DFT results

| Crystal | Symmetry | System | Theory | Remark | Result |
|---|---|---|---|---|---|
| TiMo3Se2Te6 | P3m1 | -0.5% biaxial strain in the (0001) plane | r²SCAN | - | density of states within about 0.4 eV of the Fermi level 0.261 states/eV per atom |
| HfVSn2S8 | P3m1 | +1% (0001) biaxial strain, out-of-plane dimension fixed | rev-vdW-DF2 | - | density of states within about 0.4 eV of the Fermi level 0.264 states/eV per atom; spin polarisation near the Fermi level 77.75 %; largest spin moment on one atom 1.207 μB; energy relative to the unstrained cell 1.960 meV/atom; mean in-plane stress, positive in tension 1.485 GPa |
| Ga5B3N7As | P3m1 | - | r²SCAN | - | density of states within about 0.4 eV of the Fermi level 0.073 states/eV per atom |
| LaWO4 | I41/a | - | optPBE-vdW | doubtful: the average over energy may be far from the value at the Fermi level itself, and can even change the other way | density of states within about 0.4 eV of the Fermi level 0.533 states/eV per atom |